DFT results

A slab cut parallel to the (101) plane of NbIr (slab thickness of about 9 Å) was studied in PBEsol+SOC, where its work function φ equals 4.7 eV.
Within HSE12, the hexagonal LaCu$_3$Ge$_2$(10$\bar{1}$0) surface (space group #194) (3.5 Å thick film) is found to have a calculated bandgap of 0.0 eV.
PtSbAs (space group P213) was studied in PBEsol, where its formation energy equals -0.5 eV per atom.
A neutral W antisite on the Mo site ($\mathrm{W_{Mo}}$) (site 2 of 2) in monoclinic TaWMo$_2$N$_4$ (space group #5) (periodic cell with 24 atoms) was studied in PBEsol, where its N(E) within ~0.4 eV of E$_F$ equals 0.494 states/eV per atom.
A neutral Mn vacancy ($\mathrm{V_{Mn}}$) in triclinic MnCr$_2$Se$_4$ (space group #2) (relative to the pure elements, supercell of 28 atoms) was studied in optPBE-vdW (remark: doubtful: it includes the strain energy of another functional's geometry), where its formation energy E$_f$ equals 0.2 eV.
Within PBEsol, the monoclinic LiTlZnSe$_2$(010) surface (space group #12) (8.3 Å thick film) is found to have a surface energy of 0.4 J m-2.
A slab cut parallel to the (001) plane of Pt$_2$SnBi (film thickness ca. 15 Å, Miller–Bravais indices {10-10} in the underlying hexagonal lattice) was studied in optB88-vdW (remark: doubtful), where its N(E) within ~0.2 eV of E$_F$ equals 0.454 states/eV per atom.
Within BLYP, a Sn-for-vanadium substitution ($\mathrm{Sn_{V}}$) in β-BaV$_2$P$_4$O$_{14}$ (1 in every 4 substituted) (remark: doubtful: it includes the strain energy of another functional's geometry) is found to have a substitution energy of 4.3 eV.
Within vdW-DF, orthorhombic Cu$_2$VSe$_2$S$_2$ (space group #35) is found to have a N(E) within ~0.4 eV of E$_F$ of 0.635 states/eV per atom.
Within LDA, a neutral Cu interstitial in Ba3Sr3As4P2 (space group P-62m) (36-atom cell, from the pure elements) (remark: doubtful: it includes the strain energy of another functional's geometry) is found to have a formation energy E$_f$ of 1.3 eV.
Within HSE06, Al6P5As (space group C2) is found to have a formation energy of -0.7 eV per atom.
A neutral Au antisite on the Cu site ($\mathrm{Au_{Cu}}$) (next to 1 Au, 1 Cu and 6 Sn) in trigonal AuCu$_3$Sn$_2$Bi$_2$ (space group #156) (periodic cell with 32 atoms) was studied in r2SCAN+SOC, where its N(E) within ~0.4 eV of E$_F$ equals 0.396 states/eV per atom.
A Zn-for-Ta substitution ($\mathrm{Zn_{Ta}}$) in anti-CdI2-type tantalum hemicarbide (1 in every 18 substituted) was studied in r2SCAN+SOC, where its substitution energy equals 3.1 eV.
A neutral P vacancy ($\mathrm{V_{P}}$) in orthorhombic La$_3$PSe$_2$ (space group #71) (relative to the pure elements, supercell of 30 atoms) was studied in r2SCAN, where its formation energy E$_f$ equals 4.5 eV.
Within SevenNet-0+D3(BJ) (machine-learned potential), Cs2Ni3S4 (space group Fmmm) is found to have a V/N of 23 Å³/atom.
the tetragonal Ti$_3$MoRh$_2$(110) surface (space group #123) (8.8 Å thick film) was studied in HSE06, where its calculated bandgap equals 0.0 eV.
Within PBEsol, a B-for-C substitution ($\mathrm{B_{C}}$) in tetragonal manganese dicyanamide (space group #136) (B doping level: 6.25%) (remark: not the ground state; doubtful) is found to have a calculated largest E$_g$ near the Fermi energy of 0.388 eV.
orthorhombic KNa$_2$P (space group #59) was studied in TASK, where its calculated bandgap equals 2.1 eV.
Within PBEsol, the monoclinic Ba$_4$SiCl$_4$(110) surface (space group #12) (13.2 Å thick film) is found to have an electron affinity of 2.2 eV.
Within HSE06, a Si-for-O substitution ($\mathrm{Si_{O}}$) (3-fold site) in orthorhombic hafnia (space group #29) (1 in every 16 substituted) is found to have a calculated largest E$_g$ near the Fermi energy of 2.728 eV and a calculated highest occupied to lowest unoccupied eigenvalue gap of 2.728 eV. In experiments on undoped HfO2 (amorphous), the band gap is 5.7 eV (electron energy loss spectroscopy).
orthorhombic Pd$_3$Au$_3$Cu$_2$ (space group #71) was studied in r2SCAN, where its a-axis lattice constant equals 3.948 Å, its b-axis length equals 4.030 Å, its unit-cell edge length c equals 15.09 Å, its density equals 14.35 g/cm^3, its mean nearest-neighbour distance equals 2.668 Å and its minimum atomic pair distance r$_{min}$ equals 2.612 Å.
Within r2SCAN, the orthorhombic yttrium orthoaluminate(110) surface (space group #26) (11.8 Å thick film) is found to have an ionisation energy of 6.3 eV.
Within HSE06, the (100) surface of Ba2CaReO6 (space group I4/m) (5.9 Å film) (remark: doubtful: it includes the strain energy of another functional's geometry) is found to have a surface energy of 0.9 J m-2.
An In-for-Cd substitution ($\mathrm{In_{Cd}}$) (site 4 of 5) in trigonal Cd$_5$ZnSTe$_5$ (space group #156) (1 in every 15 substituted) was studied in PBEsol (remark: doubtful: the moment doesn't fit the electron count, so bands are partly filled on this k-mesh), where its total spin moment per cell equals 0.778 μ_B and its largest local magnetic moment (spin contribution) equals 0.180 μ_B.
In3Ga2Al3P8 (space group Pm) was studied in PET-OMat-S+D3(BJ) (machine-learned potential), where its formation energy equals -0.4 eV per atom.
Within MS-PBEl, the orthorhombic TiHf$_2$NbO$_8$(100) surface (space group #65) (10.1 Å thick film) is found to have a net spin moment of 0.1 μB/atom.
Within LC-ωPBE, a Re-for-Cu substitution ($\mathrm{Re_{Cu}}$) in copper molybdate-III (1 in every 4 substituted) (remark: not the ground state) is found to have a calculated highest occupied to lowest unoccupied eigenvalue gap of 4.416 eV, a total spin moment per cell of 2 μ_B and a largest local magnetic moment (spin contribution) of 1.206 μ_B.
Ga6Al2PNAs6 (space group Amm2) was studied in PET-OMat-S (machine-learned potential), where its incompressibility equals 70 GPa.
A Lu-for-Sr substitution ($\mathrm{Lu_{Sr}}$) in scheelite strontium tungstate (Lu doping level: 25%) was studied in PBEsol+SOC, where its total spin moment per cell equals 0.954 μ_B and its maximum absolute m$_{orb}$ over all atomic sites equals 0.010 μ_B.
Within PBEsol, a neutral Ga vacancy ($\mathrm{V_{Ga}}$) (site 3 of 4) in tetragonal Ga$_7$As$_2$Sb$_5$ (space group #119) (relative to the pure elements, supercell of 28 atoms) is found to have a formation energy E$_f$ of 2.4 eV.
the trigonal CsRbPtC$_2$(11$\bar{2}$0) surface (space group #156) (5.5 Å thick film) was studied in HSE06, where its electron affinity equals 0.5 eV.
Within HLE16, the (100) surface of CuNb2O6 (space group P-1) (3.6 Å film) (remark: not the ground state) is found to have a largest local magnetic moment (spin contribution) of 0.478 μ_B.